When Ta on C's site in 3C-SiC (space group F-43m) (charge +1, Ta relaxed off the site, no free-carrier scattering, 1e20 defects/cm³) is calculated with HSE06 (partly with r2SCAN force constants) + T-matrix and Boltzmann transport (remark: the same calculation in r2SCAN missed its lab check on dopants that give free carriers; the defect's scattering is probably a little low; may not be converged in the phonon mesh; from a small supercell, whose images affect the defect strongly), the lattice contribution to thermal conductivity at 300 K including boundary scattering with L_b = 20 nm is 25.8 W/mK, the lattice contribution to thermal conductivity at 300 K including boundary scattering with L_b = 100 nm is 47.7 W/mK and the lattice contribution to thermal conductivity at 300 K including boundary scattering with L_b = 1000 nm is 66.5 W/mK. We ran PBEsol (partly with r2SCAN force constants) + T-matrix and Boltzmann transport on P on Al's site in wurtzite AlN (space group P63mc) (charge -2, P relaxed off the site, no free-carrier scattering, 1e20 defects/cm³, averaged over directions) (remark: the same calculation in r2SCAN missed its lab check on dopants that give free carriers; the defect's scattering is probably a little low) and found that its lattice contribution to thermal conductivity at 300 K including boundary scattering with L_b = 20 nm is 23.5 W/mK, its lattice contribution to thermal conductivity at 300 K including boundary scattering with L_b = 100 nm is 41.7 W/mK and its lattice contribution to thermal conductivity at 300 K including boundary scattering with L_b = 1000 nm is 58.4 W/mK.